a-SiO2 surface at a coverage of 4.1 OH/nm², band of the Si-O stretch of OH bonded to Si (mixed with the motion of the slab's own bonds; 4 modes per cell) at the reacting site before the step O-H* + SiH3(NiPr2) → O-SiH3* + HNiPr2, cell area 1.5 nm² by r2SCAN+rVV10 (remark: such values missed their lab check in r2SCAN+rVV10; one small patch, and a learned potential made the glass) => harmonic wavenumber of the band's lowest mode 947 cm-1, harmonic wavenumber of the band's highest mode 987 cm-1, harmonic wavenumber (as seen by a field normal to the surface) 978 cm-1, harmonic wavenumber (as seen by a field parallel to the surface) 970 cm-1